DFT results

compound	case	functional	remark	result
N on Si's site near the interface of pseudomorphic Si0.75Ge0.25 on Si(001)	0.3 Å into the Si0.75Ge0.25 from interface 1, at a site bonded to 1 Ge + 3 Si	HSE	one site in one model; this method missed its lab check	isotropic Ge-73 hyperfine coupling constant of the atom with the largest spin density, charge state 0 -111.8 MHz
H interstitial at the SiO₂/Si₀.₅Ge₀.₅(001) interface (Si₀.₅Ge₀.₅ strained to Si)	1.1 Å into the amorphous SiO2 from interface 2, bonded to 1 O at charge +1, bonded to 1 Si at charge -1	HSE	one site in one model; its rebonding leaves an atom further out short of a bond; this method missed its lab check	isotropic Ge-73 hyperfine coupling constant of the atom with the largest spin density, charge state 0 -97.4 MHz
near-interfacial oxygen vacancy in the SiO₂/Ge(001) system	0.7 Å into the amorphous SiO2 from interface 2, at a site bonded to 1 Ge + 1 Si	HSE	one site in one model; this method missed its lab check	isotropic Ge-73 hyperfine coupling constant of the atom with the largest spin density, charge state +1 -204.0 MHz
near-interface Ge vacancy in HfO₂/Ge(001)	0.5 Å into the Ge from interface 1, the upper (001) face of Ge against HfO2, at a site bonded to 2 Ge + 2 O	HSE	one site in one model; this method missed its lab check	isotropic Ge-73 hyperfine coupling constant of the atom with the largest spin density, charge state -1 -343.0 MHz
Ge dangling bond (backed by two Ge and one Si) with N in place of the Ge near the interface of SiO2 on relaxed Si0.25Ge0.75(001)	0.5 Å into the Si0.25Ge0.75 from interface 2	HSE	one site in one model; this method missed its lab check	isotropic Ge-73 hyperfine coupling constant of the atom with the largest spin density, charge state -1 -222.9 MHz
germanium vacancy close to the interface between SiO₂ and Si₀.₇₅Ge₀.₂₅(110) strained to the Si lattice constant	4.8 Å into the Si0.75Ge0.25 from interface 1, at a site bonded to 1 Ge + 3 Si	HSE	one site in one model; the carrier is trapped on other atoms nearby; this method missed its lab check	isotropic Ge-73 hyperfine coupling constant of the atom with the largest spin density, charge state -1 -118.2 MHz